compound & space group & case & theory & E$_f$ [eV] \\
\hline
YSc$_3$B$_8$ & P6/mmm, No. 191 & neutral $\mathrm{V_{Sc}}$ center, 24-atom host supercell, chemical potentials taken from the elemental phases & PET-OMAD-S (machine-learned potential) & 5.54 \\